Calculations on antipolar orthorhombic Pbca ZrO$_2$ with a cerium cation fraction of 12.5% (ε$_{xx}$ = ε$_{yy}$ = -2% referred to the polar phase's (111) plane, this phase's own lowest-energy orientation, one SQS realization, Zr$_{28}$Ce$_4$O$_{64}$) with r2SCAN+rVV10 yield an average effective coordination number of Ce of 6.8, an average bond distance of Ce to its bonded neighbors of 2.258 angstrom, an average effective coordination number of Zr of 6.8, an average bond distance of Zr to its bonded neighbors of 2.142 angstrom, an average effective coordination number of O of 3.4 and an average bond distance of O to its bonded neighbors of 2.151 angstrom.
With harmonic transition-state theory on r2SCAN+rVV10//rev-vdW-DF2, we obtain for the elementary reaction SiH$_2$Cl$_2$* → SiHCl$_2$* + H* on the Si-terminated (111) surface of C54-phase TiSi$_2$ at a preadsorbed F coverage of 15.4 nm⁻² (surface cell area 1.36 nm²) (remark: the same calculation in rev-vdW-DF2 missed its lab check on clean surfaces' barriers; the surface itself rearranges; the layer rearranges into a lower form than its reference; the layer has a lower arrangement that the search missed; counts from the reactant's rearranged layer; may include a further rebuilding of the surface; may be too fast, as any rise to the separated fragments isn't counted) a base-10 logarithm of the forward reaction rate constant in s⁻¹ at 200 °C of -2.6, a base-10 logarithm of the forward reaction rate constant in s⁻¹ at 300 °C of 0.0 and a base-10 logarithm of the forward reaction rate constant in s⁻¹ at 400 °C of 1.8.
With RPBE at r2SCAN's lattice, we obtain for C on O's site next to F on O's site in HfO2 (Pca21) (charge +1, at a 3-fold site of O, C1 symmetry) (remark: the structure may be metastable in r2SCAN) a d(C–O) at the defect (96-atom host supercell, 1 k-point) of 1.629 angstrom and an average F–Hf bond length (2 bonds of the defect F, 96-site supercell, single k-point) of 2.176 angstrom.
With HSE06 ΔSCF on r2SCAN+rVV10 geometries, we obtain for a Cl atom (bonded to Al; accepting an H bond from N) of intact adsorbed AlMe2Cl on amorphous Si$_3$N$_4$ (F: 4.3 nm⁻², NH: 4.3 nm⁻²) (surface coverage 0.86 nm⁻²) (remark: its lab check passed, but had no case like this; one small patch, and a learned potential made the glass; the surface is metastable, as it has a lower form) an E$_B$(Cl 2p3/2) (adsorbate-free surface E$_{vac}$ = 0, calibrated to one experimental line) of 203.25 eV.
With ωB97M-V/C-PCM//B3LYP-D4, we obtain for Si-C bond oxidation of the low-k SiCOH model cluster Si(OSiH$_3$)$_2$(OH)-CH$_3$ by aqueous H$_2$O$_2$/F⁻ (microsolvated by 3 additional waters, 1 M etchant with its components preassociated, oxidation via a stepwise route) (remark: this method missed its lab check; probably too high, as this functional overestimates saddles with a long O-O bond) a second-transition-state Gibbs free energy relative to the reactant asymptote, C-O forms, Si-C breaks, O-O breaks and H transfer, 25 °C of 160.1 kJ mol⁻¹.
With r2SCAN ΔSCF on r2SCAN+rVV10 geometries, we obtain for an Al atom (bonded to 3 N, and to O of the surface) of intact adsorbed Al(NMe2)3 on p(2×2)-O/Ir(111) (0.25 ML, fcc hollow) (surface coverage 0.98 nm⁻²) (remark: its lab check passed, but had no case like this; its calibration, in a metal, may not carry over) an E$_B$(Al 2p3/2) (E$_F$ = 0, calibrated to one experimental line) of 73.17 eV.
Calculations on the $\mathrm{V_{Ga}}$–$\mathrm{Sn_{Ga}}$ center in InGaZnO$_4$ (P2/m) (ordered-cation model, N↑ − N↓ equivalent to 1 μB at q = +1 and 2 μB at q = 0, q = +1 not in its lowest-energy configuration but a metastable one) with DD-r2SCAN + one-dimensional multiphonon theory with HSE06 coupling (remark: may be a broken-symmetry spin state; one charge is never the lowest (negative U); the spin is unsure; the carrier's state changes on the way, so the curve is extrapolated; from an extrapolated curve; other routes probably dominate; such values missed their lab check badly, and real capture can be far faster) yield a direct multiphonon electron capture cross-section at 300 K, charge state +1 of 3.9e-20 cm².
With r2SCAN with HSE06 band edges + a polaron self-interaction correction, we obtain for Dy-site Au in bixbyite dysprosium oxide (Wyckoff 24d, CN = 6 (O), d_avg = 2.28 Å) (remark: spin-orbit coupling matters here, and is left out; less sure for a partly filled d or f shell; may be too deep; a charge may not be stable; the host's gap may be too narrow) a (1+/0) level relative to the valence band maximum of 1.38 eV and a (1+/0) level's depth below the conduction band minimum of 4.07 eV.
With LAK on r2SCAN geometries, we obtain for a Ga atom (neighbours O at 1.83, 1.83, 1.86 and 1.88 Å; nearest metal In at 3.18 Å; 7.27 Å from the defect) at an O vacancy (charge +1; the missing O was bonded to 2 Ga and 1 Zn; nearest metals Ga at 1.9 Å, Zn at 2.3 Å, Ga at 2.4 Å, Zn at 3.1 Å and Ga at 3.5 Å) in amorphous mixed oxide of indium, gallium and zinc in the atomic proportions 1:1:2 (remark: not checked against measurements; a learned potential made the glass; the isotropic part lacks core polarization; this form is never the stable one in HSE06) an A$_{iso}$(⁶⁹Ga) of 113 MHz, a ⁶⁹Ga hyperfine tensor eigenvalue closest to zero of 107 MHz, an intermediate-magnitude principal value of the ⁶⁹Ga hyperfine tensor of 107 MHz and a gallium-69 principal hyperfine parameter A of largest magnitude of 124 MHz.
Calculations on the $\mathrm{Ti_{Si}}$–$\mathrm{Ga_{Si}}$ center in 4H-SiC (4H polytype, charge 0, spin 1/2, on the hexagonal site of Si and the quasi-cubic site of Si, about Cs symmetry, nucleus: Ga with 4 C at 1.98 to 2.05 Å, part of the defect, 2.02 Å from the atom with the most spin) with HSE06 (remark: probably depends on the cell's size; the isotropic part lacks core polarization) yield a gallium-69 contact hyperfine constant of -134 MHz and an anisotropic part (A∥ − a$_{iso}$)/2 of the ⁶⁹Ga hyperfine interaction of 25.7 MHz.
Calculations on a Zn atom (bonded to 4 O; 2.40 Å from the defect) at interstitial H (charge -1; as H on metal; nearest metals Zn at 1.6 Å, Ga at 1.8 Å, Zn at 2.4 Å, Ga at 3.0 Å and Zn at 3.1 Å) in amorphous oxide of Ga and Zn in the atomic ratio 1:1 with HSE06 on r2SCAN geometries (remark: such values missed their lab check; a learned potential made the glass; usually not the lowest form at this charge) yield a zinc-67 quadrupolar coupling C_Q of 32.6 MHz.
With PBEsol on HSE06 geometries, we obtain for the point defect $\mathrm{Hg_{Si}}$ in zincblende SiGe (an ordered alloy, charge +1, spin 3/2, about Td symmetry, nucleus: Si with 4 Ge at 2.38 to 2.40 Å, 3.96 Å from the atom with the most spin, mean of 12 alike) (remark: the ground state is unsure; probably depends on the cell's size; sensitive to the k-mesh) an integrated spin magnetization in the atom's Voronoi volume of 0.035 electrons.
With DD-r2SCAN, we obtain for N on O's site next to a vacancy of Al in rhombohedral LaAlO3 (R-3c) (in its lowest form at each charge) (remark: rough, as the host's stress is far from linear; not checked against measurements) a relaxation volume ΔV$_{rel}$ of the +1 charge state, Fermi energy at the valence band edge of 5.3 Å³ and a V$_{rel}$ (q = +1, E$_F$ = CBM) of 3.9 Å³.
With HSE06//r2SCAN+rVV10, we obtain for the reaction 1/2 O2(g) → O(surface) on H-passivated Ge(110), one H per top Ge, with 0.7 nm⁻² O added by adsorption (1.36 nm² surface cell) (remark: r2SCAN+rVV10 missed its lab check on metals) a mean reaction energy between zero coverage and this coverage of -2.46 eV.
Calculations on the splitting of CHCHCHCHC* into CHCHCH* and CHC* on the Mo$_5$Si$_3$(110) surface with silicon as the outermost layer with optB88-vdW//rev-vdW-DF2 (remark: the same calculation in rev-vdW-DF2 missed its lab check) yield an E$_a$ from the adsorbed reactant of 1.26 eV.
Calculations on the reaction 9 Cu(P(CH3)3)(acac)(g) + 13 Al(CH3)3(g) → Cu9Al4(s) + 9 Al(acac)(CH3)2(g) + 9 P(CH3)3(g) + 21 CH3(g) (acac: acetylacetonate) with RPBE//rev-vdW-DF2 (remark: this method missed its lab check, putting depositions too far uphill) yield an electronic reaction energy ΔE$_r$ of 14.34 eV, a ΔG at 200 °C with each gas at 1 bar of 2.97 eV, a ΔG at 300 °C with each gas at 1 bar of 1.01 eV and a ΔG at 400 °C with each gas at 1 bar of -0.93 eV.
With r2SCAN+rVV10, we obtain for Sr/Nb co-doped tetragonal ZrO$_2$ (P42/nmc) with 3.12% Sr and 6.25% Nb on the cation sites (zero pressure, one Zr$_{29}$Nb$_2$SrO$_{64}$ SQS) an average effective coordination number of Nb of 4.4, an average bond distance of Nb to its bonded neighbors of 1.924 angstrom, an average effective coordination number of Zr of 6.8, an average bond distance of Zr to its bonded neighbors of 2.157 angstrom, an average effective coordination number of Sr of 7.9 and an average bond distance of Sr to its bonded neighbors of 2.421 angstrom.
Calculations on the reaction AlH(N(CH3)3)* → Al(N(CH3)3)* + H* on Al/Ru-terminated RuAl(110) with r2SCAN+rVV10//rev-vdW-DF2 (remark: the same calculation in rev-vdW-DF2 missed its lab check; the slab's lower magnetic state isn't used) yield an E$_a$ from the adsorbed reactant of 0.05 eV.
Calculations on interstitial Ni in bixbyite In2O3 (Ia-3) (charge +4, no free-carrier scattering, 1e20 defects/cm³) with HSE06 (partly with r2SCAN force constants) + T-matrix and Boltzmann transport (remark: the same calculation in r2SCAN missed its lab check on dopants that give free carriers; the defect's scattering is probably a little low) yield a mean phonon-defect scattering rate τ⁻¹ at a frequency of 0.5 THz of 0.50 ns⁻¹, a mean phonon-defect scattering rate τ⁻¹ at a frequency of 1 THz of 8.0 ns⁻¹, a mean phonon-defect scattering rate τ⁻¹ at a frequency of 1.5 THz of 42 ns⁻¹, a mean phonon-defect scattering rate τ⁻¹ at a frequency of 2 THz of 180 ns⁻¹, a mean phonon-defect scattering rate τ⁻¹ at a frequency of 3 THz of 190 ns⁻¹ and a mean phonon-defect scattering rate τ⁻¹ at a frequency of 4 THz of 200 ns⁻¹.
Calculations on a surface O atom (bonded to 2 Al, and to Al of the adsorbate; 0.1 Å below the adsorbate-free surface's top heavy atom; one of 2 alike) beside the adsorbed product of the step O-H* + O-AlMe(OiPr)* → (O)2Al(OiPr)* + CH4 (earlier: AlMe2(OiPr) monomer binds at O-H and loses Me as CH4) on hydroxyl-terminated α-Al$_2$O$_3$(0001) at a bridging OH coverage of 15.3 nm⁻² (surface coverage 0.73 nm⁻²) with PBEsol ΔSCF on r2SCAN+rVV10 geometries (remark: its lab check passed, but had no case like this; the product may have lower forms) yield an E$_B$(O 1s) (adsorbate-free surface E$_{vac}$ = 0, calibrated to one experimental line) of 534.10 eV and a XPS chemical shift of O 1s from the substrate component of -0.24 eV.
With r2SCAN ΔSCF, we obtain for a Ga atom (neighbours O at 1.81, 1.82 and 1.83 Å; H at 1.65 Å; nearest metal Zn at 2.89 Å; 1.65 Å from the defect) at an O vacancy holding two H (charge 0; as two H on metals; the missing O was bonded to 1 Ga and 3 Zn; nearest metals Ga at 1.8 Å, Zn at 2.0 Å, Zn at 2.7 Å, Zn at 2.8 Å and Zn at 3.1 Å) in amorphous Ga-Zn oxide (Ga:Zn = 1:5) (remark: not checked against measurements; a learned potential made the glass) a Ga 2p core-level binding energy shift relative to the Ga average in the defect-free film of -0.12 eV.
With HSE06 on r2SCAN geometries, we obtain for an O atom (bonded to 1 In, 1 Ga and 1 Zn; 3.34 Å from the defect) at an O vacancy holding one H (charge -1; as H on metal; the missing O was bonded to 1 Ga and 3 Zn; nearest metals Ga at 1.8 Å, Zn at 2.0 Å, Zn at 2.0 Å, Zn at 2.6 Å and In at 3.3 Å) in amorphous mixed oxide of indium, gallium and zinc in the atomic proportions 1:3:6 (remark: such values missed their lab check; a learned potential made the glass; it may ionize in a larger cell; metals trap two of the electrons, and in HSE06 such forms are almost never as stable as charge +1) a C_Q(¹⁷O) of 4.29 MHz.
Calculations on an O atom (bonded to 3 In and 1 Zn; 3.56 Å from the defect) at two interstitial H from a split H2 (charge 0; as one H on metal and a hydroxyl; the metals nearest to either H are In at 1.8 Å, Zn at 2.3 Å, Zn at 2.4 Å, In at 2.8 Å and In at 2.8 Å) in amorphous oxide of In and Zn in the atomic ratio 5:1 with LAK on r2SCAN geometries (remark: such values missed their lab check; a learned potential made the glass) yield a C_Q(¹⁷O) of 1.33 MHz.
With optB86b-vdW on r2SCAN geometries, we obtain for vacancy-mediated cobalt diffusion in AuAl$_2$ (Fm$\bar{3}$m) (substitutional on the Al site, paired with V_Al) a magnetic moment of Co in the lowest-energy state of 0 μ_B.